1. HfZrO4 (space group Pc), vacancy of O next to a vacancy of Zr, on the O site with 2 Hf + 2 Zr neighbours at a mean 2.19 Å, net spin 0 μB at charge +2 and 1 μB at charge +1, in a metastable form at charge +1: DD-r²SCAN transition level above valence band (+2/+1) 1.62 eV, transition level below conduction band (+2/+1) 4.71 eV